wurtzite boron arsenide (P6₃mc, no. 186) | r²SCAN's harmonic phonons | band-gap ZPR (fixed lattice, r2SCAN phonons) -95 meV | band gap renormalization at 300 K (fixed lattice, r2SCAN phonons) -127 meV
lutetium copper oxide LuCuO₂ (R3̄m, no. 166) | r²SCAN's harmonic phonons | band-gap ZPR (fixed lattice, r2SCAN phonons) -334 meV | band gap renormalization at 300 K (fixed lattice, r2SCAN phonons) -500 meV